First-principles data

## the first transition state in the aqueous cleavage of the Cd-S bond of Cd(OH)(H2O)2-SH (a cluster model of CdS) by HBr, 3 further explicit waters, etchant at 1 mol/L, its parts already together, a path on which the metal first binds the new group; at this point: Cd-Br forms
ωB97M-V/SMD//B3LYP-D4 results
Wiberg index of the scissile Cd–S bond to the leaving group: 0.37
partial charge on the central Cd from IAO population analysis: 1.47 e
leaving-sulfur IAO charge: -0.77 e
forming-bond Cd–Br Wiberg index: 0.06